Simulation summary

PET-OMAD-S (machine-learned potential) gives Y₃Ru₂Au (P4/mmm, no. 123) a shear modulus (Hill average) of 37.22 GPa, a Young's modulus (Hill average) of 99.54 GPa, an elastic constant C11 of 173.9 GPa, an elastic constant C12 of 59.33 GPa, an elastic constant C13 of 79.73 GPa and an elastic constant C33 of 134.4 GPa.